Task: estimate the r2SCAN result for N-site Cd (Cd_N) in ditantalum nitride (P-31m) (most favorable crystallographically distinct site).
Answer: Bader charge of Cd -1.18 e, magnetic moment of Cd 0 μB, relaxation volume 23.3 Å³, shortest Cd-Ta distance 2.52 Å and shortest Cd-N distance 3.15 Å

Q: What does r2SCAN give for an O atom (neighbours Ga at 1.88 Å (which has 5 O), In at 2.07 Å (5 O), In at 2.22 Å (6 O); 3.53 Å from the defect) at an O vacancy (charge +2; the missing O was bonded to 2 In and 1 Ga; nearest metals Ga at 2.6 Å, In at 2.6 Å, In at 2.8 Å, In at 3.2 Å and In at 3.4 Å) in amorphous indium gallium oxide with an atomic In:Ga ratio of 2:1 (remark: not checked against measurements; a learned potential made the glass; includes a lasting rearrangement of the glass; without the cell's charged background, about 0.2 eV higher per unit of positive charge; with the core hole its sign may differ)?
A: The initial-state O 1s binding-energy shift (relative to its element's mean in the defect-free film) is -0.13 eV and the initial-state O 1s binding-energy shift (relative to the same atom without the defect) is -0.43 eV.

Q: What does r2SCAN+rVV10 give for a slab of AlN(0001) passivated with OH on ¾ of its uppermost Al atoms and H2O on the remaining ¼, at an added HF coverage of 8.0 per nm² (A = 1.00 nm² per surface cell) (remark: a rebuilt layer, which a real surface needn't reach; the polar slab has an unscreened field; the starting surface has a lower form)?
A: The mean Bader charge before the modification (lifted surface O bonded to 1 H of the added atoms) is -1.44 e and the mean Bader charge after the modification (lifted surface O bonded to 1 H of the added atoms) is -1.27 e.

Q: What does rev-vdW-DF2 give for the reaction CH3F* → CH3* + F* on Al-terminated D023-ZrAl3(110)?
A: The C-F distance in the transition state (breaking bond) is 1.85 Å, the magnitude of the transition state's imaginary frequency (rigid slab) is 509 cm-1, the net Bader charge on the adsorbate in the transition state is -0.46 e and the zero-point correction to the forward barrier is -0.10 eV.

Task: estimate the PBEsol on HSE06 geometries result for an Al–vacancy defect pair (Al_Si–V_C) in beta-silicon carbide (3C polytype, charge 0, spin 1/2, about Cs symmetry, nucleus: Al with 3 C at 1.96 to 1.97 Å, part of the defect, 3.1 Å from the atom with the most spin) (remark: another electronic state than HSE06's; the isotropic part lacks core polarization).
Answer: isotropic ²⁷Al hyperfine coupling a -0.64 MHz and axial ²⁷Al hyperfine coupling b (A∥ = a + 2b) -0.24 MHz

Task: estimate the ωB97M-V//ωB97X-D3(BJ) result for the gas-phase reaction SiCl(CH3)2(NH2) + NH3 → SiCl(CH3)(NH2)2 + CH4 (remark: this method missed its lab check on activation energies).
Answer: activation enthalpy at 298 K (from separated reactants, singlet path) 169.6 kJ/mol

Task: estimate the HSE06 result for In-site Si (Si_In) in InAlP2 (P-4m2) (each chemical potential set to the energy per atom of the pure element) (remark: not checked against measurements).
Answer: formation energy with Fermi level in mid gap 0.56 eV, most stable charge with Fermi level in mid gap 1 e, formation energy with Fermi level at valence band top (charge +1) -0.57 eV and formation energy with Fermi level at valence band top (charge 0) 1.60 eV

Task: estimate the r2SCAN on HSE06 geometries result for a Sr–Zr defect pair (Sr_Hf–Zr_Hf) in monoclinic hafnia (charge -1, spin 1/2, about C1 symmetry, nucleus: O with 1 O at 2.09 Å and 4 Hf at 2.18 to 2.42 Å, 2.09 Å from the atom with the most spin).
Answer: quadrupole coupling eQVzz/h of ¹⁷O -6.02 MHz and net spin on the atom (in its Voronoi cell) 0.395 electrons

Q: What does PBEsol ΔSCF on r2SCAN+rVV10 geometries give for a C atom (bonded to 3 F and C; one of 2 alike) of intact adsorbed hexafluoroacetylacetone (enol) on clean Al(111) surface (at a coverage of 0.91/nm²) (remark: its lab check passed, but had no case like this)?
A: The core-level C 1s binding energy (from the Fermi level, calibrated to one measured line) is 291.85 eV.

Task: estimate the ωB97M-V//r2SCAN+rVV10 result for the ligand transfer F* + Zn(CH3)2 → CH3* + ZnF(CH3), which hands CH3 to the added Al atom (originally bonded to 5 F) on α-AlF3(01-12) with one added AlF3 unit (1.92 nm² cell) (remark: r2SCAN+rVV10 missed its lab check on barriers; a more strongly bound state lies off this path).
Answer: overall barrier (largest rise from any state to a later one, desorption included) 1.62 eV

Q: What does rev-vdW-DF2 give for the step CHNH2* → NH2* + CH* on the θ phase of CuAl2, (101) facet, Al/Cu-terminated?
A: The C-N distance in the transition state (breaking bond) is 2.16 Å, the magnitude of the transition state's imaginary frequency (rigid slab) is 305 cm-1, the net Bader charge on the adsorbate in the transition state is -1.60 e and the zero-point correction to the forward barrier is -0.12 eV.

Q: What does r2SCAN give for an O atom (of a hydroxyl; neighbours In at 2.19 Å (which has 6 O), In at 2.32 Å (6 O), In at 2.43 Å (7 O); H at 0.976 Å; 0.98 Å from the defect) at interstitial H (charge +1; as a hydroxyl; nearest metals In at 2.4 Å, In at 2.7 Å, In at 2.7 Å, In at 2.8 Å and In at 2.8 Å) in amorphous In2O3 (remark: such values missed their lab check; a learned potential made the glass)?
A: The quadrupole coupling C_Q of ¹⁷O is -5.32 MHz and the field-gradient asymmetry η is 0.64.

Q: What does binary-encounter-Bethe (BEB) theory on G0W0 levels//ωB97X-D3(BJ) give for gaseous YF2 (name: yttrium difluoride) (remark: not checked against measurements)?
A: The peak total electron-impact ionization cross section is 7.14 Å² and the electron energy at the peak of the ionization cross section is 86 eV.

Q: What does rev-vdW-DF2 give for the reaction CH3CH* → CH3C* + H* on Al/Ru-terminated RuAl(110) (remark: this method missed its lab check; the saddle is mainly another motion than the bond's breaking)?
A: The activation barrier from the adsorbed reactant is 0.16 eV.

Task: estimate the r2SCAN+rVV10 with HSE06 band edges result for Ge-site Pd (Pd_Ge) in α-germanium selenide (Pnma) (remark: a further charge may be stable).
Answer: highest stable charge 0.00 e and lowest stable charge -2 e

Task: estimate the r2SCAN+rVV10 result for the CH4 molecule adsorbed on the bare (001) facet of W2N in the tetragonal β-Mo2N structure (adsorbed without dissociation, 0.68/nm²) (remark: the surface is metastable, as it has a lower form).
Answer: deformation energy of the surface 0.02 eV, deformation energy of the adsorbate 0.02 eV, interaction energy of the deformed adsorbate and surface -0.32 eV, nonlocal dispersion term of the adsorption energy -0.16 eV, zero-point energy change on adsorption 0.02 eV and highest harmonic wavenumber of the adsorbate 3156 cm-1

Task: estimate the RPBE//rev-vdW-DF2 result for the bond scission of adsorbed CH2CHC that gives CHCHC* and H* on rhodium (100).
Answer: activation barrier from the adsorbed reactant 0.83 eV

Task: estimate the rev-vdW-DF2 result for CH3 on O-precovered Mo(110) (10.7 O/nm²) (lateral cell area: 1.12 nm²) (remark: the layer has a lower arrangement that the search missed).
Answer: net Bader charge on the adsorbate -0.36 e, work function change on adsorption -0.18 eV and highest harmonic wavenumber of the adsorbate 2919 cm-1

Q: What does HSE06-D3(BJ)//r2SCAN+rVV10 give for the reaction ZrBr3* + F* + HBr(g) → ZrBr4* + HF(g) at a top Zr atom (originally bonded to 6 F) on amorphous ZrF4 (a-ZrF4) (A = 1.39 nm² per surface cell) (remark: not checked against measurements; a state may be metastable; one site of one small amorphous model)?
A: The reaction energy of the ligand's uptake is 0.75 eV.

Q: What does r2SCAN+rVV10 give for a Cl atom (bonded to 3 W of the surface) of the adsorbed product of the step HfCl4 → HfCl3* + Cl* on (110) surface of tungsten with a 2×1 superstructure of oxygen in threefold hollows at half-monolayer coverage (at a coverage of 0.88/nm²) (remark: the product may have lower forms)?
A: The shortest bond length Cl-W (to the surface) is 2.48 Å, the longest bond length Cl-W (to the surface) is 2.65 Å and the height above the adsorbate-free surface's top heavy atom is 0.8 Å.

Q: What does r2SCAN+rVV10 give for the P21/c monoclinic phase of Hf0.75Zr0.25O2 with Mg dopants at 3.12% of cation sites and charge-neutralizing O vacancies at 1.56% of sites (zero pressure, one Hf23Zr8MgO63 SQS) (remark: not checked against measurements)?
A: The shortest edge of the pseudocubic cell is 5.109 Å, the middle edge of the pseudocubic cell is 5.179 Å and the longest edge of the pseudocubic cell is 5.277 Å.

Task: estimate the ωB97M-V//r2SCAN+rVV10 result for the ligand transfer F* + Hhfac → hfac* + HF, which hands hfac to a top Li atom (originally bonded to 5 F) on (100) facet of LiF (A = 1.18 nm² per surface cell) (remark: r2SCAN+rVV10 missed its lab check on barriers; a lower path may exist; no saddle was found; the barrier may be largely the molecule's release from another site; the product has a lower form).
Answer: activation barrier (from the adsorbed state) 1.86 eV

Q: What does HSE06 ΔSCF on r2SCAN+rVV10 geometries give for an I atom (bonded to Zr of the surface; accepting an H bond from O) of reacted HI (split into I (on Zr) and H (on O)) on clean monoclinic ZrO2(-111) surface (at a coverage of 0.75/nm²) (remark: its lab check passed, but had no case like this; other products may be lower)?
A: The core-level I 3d5/2 binding energy (from the vacuum level of the adsorbate-free surface, calibrated to one measured line) is 624.04 eV.

Task: estimate the HSE06 result for the C vacancy-H complex in the near-interface region of SiO2 on polar faces of 4H-SiC (3.8 Å deep in 4H-SiC, interface 1, Si-face (0001) 4H-SiC/SiO2) (remark: one site in one model; the passivant doesn't stay bonded at the defect).
Answer: net spin moment (charge state -1) 0.00 μB, length of the H atom's shortest bond, to C (charge state -1) 1.105 Å and intrinsic atomic orbital (IAO) charge of the H atom (charge state -1) 0.17 e

Q: What does r2SCAN+rVV10 give for a 2-atom Zn cluster on α-cristobalite SiO2(101) with 4.9 single silanols per nm² (lowest form found, unreacted with the surface) (remark: this method missed its lab check)?
A: The binding energy per atom against isolated adatoms (positive if bound) is 0.07 eV, the energy to detach one atom as an isolated adatom is 0.14 eV, the energy per atom relative to the bulk metal is 1.46 eV and the binding energy per atom against free atoms (positive if bound) is 0.23 eV.

Q: What does TASK give for near-interface V_O in a Hf0.5Zr0.5O2/SiO2/Si(001) heterostructure (3.6 Å into the amorphous Hf0.5Zr0.5O2 from interface 2, the first interface of SiO2 with Hf0.5Zr0.5O2, at a site bonded to 1 Hf + 3 Zr) (remark: one site in one model; the defect moves or rebonds away from this site; not converged with the cell's size; a lower structure may be missing; the same calculation in HSE06 missed its lab check)?
A: The transition level above valence band of Si (+2/0) is 0.78 eV.

Task: estimate the r2SCAN result for a normal Si-Si bond close to the Si(001)/SiO2 interface in model 2 (1.9 Å into the Si from interface 1, total charge 0, reaction: Si-Si + HF → Si-F + H-Si) (remark: one path at one site in one model; an end point may not be fully relaxed; the reactants have a lower arrangement; only H's modes are counted; not checked against measurements).
Answer: zero-point correction to the forward barrier (with hydrogen) -0.148 eV, zero-point correction to the forward barrier (with deuterium) -0.105 eV, zero-point correction to the reverse barrier (with hydrogen) -0.084 eV, zero-point correction to the reverse barrier (with deuterium) -0.060 eV, zero-point correction to the reaction energy (with hydrogen) -0.063 eV and zero-point correction to the reaction energy (with deuterium) -0.045 eV

Q: What does HISS give for a Ga DB backed by three As atoms near the GaAs(110)/HfO2 interface (1.0 Å into the GaAs from interface 1, the upper (110) face of GaAs against HfO2, total charge 0, reaction: Ga• + H2 → Ga-H + H) (remark: one path at one site in one model; an end point may not be fully relaxed; not checked against measurements)?
A: The reaction energy from separated reactants to separated products is 1.33 eV.

Task: estimate the ωB97X-D3(BJ) result for the reactant complex of the gas-phase protolysis AlH(CH3)F + HF → AlHF2 + CH4 (singlet).
Answer: H-C distance (bond that the reaction forms) 3.47 Å and H-C Mayer bond order (bond that the reaction forms) 0.00

Task: estimate the PBEsol ΔSCF on r2SCAN+rVV10 geometries result for an F atom (bonded to Si of the surface; one of 3 alike) of reacted NF3 (split into N (on Si) and 3 × F (on Si)) on (2×1)-reconstructed Si(100) surface with one Si–NH2 and one Si–H per dimer, all Si–NH2 on the same side of the row (at a coverage of 0.85/nm²) (remark: other products may be lower).
Answer: core-level F 1s binding energy (from the vacuum level of the adsorbate-free surface, calibrated to one measured line) 690.24 eV

Q: What does r2SCAN give for Ag3Sn (Pmmn) (D0a, b < c < a, uniaxial tension along [001], other stresses relaxed) (remark: past the first instability in r2SCAN)?
A: The stiffness of the softest long-wavelength acoustic wave (at 17.5% tensile strain) is -1.2 GPa.

Q: What does r2SCAN+rVV10 give for the band of the Hf-P stretch of P bonded to Hf and three In (mixed with the symmetric Hf-Cl stretch of Cl bonded to Hf and In; motion of the slab's own bonds; one mode per cell) at the reacting site after the step HfCl4 → HfCl3* + Cl* on bare InP(110) (1.5 nm² cell) (remark: noisy force constants; the product may have lower forms)?
A: The harmonic wavenumber is 364 cm-1.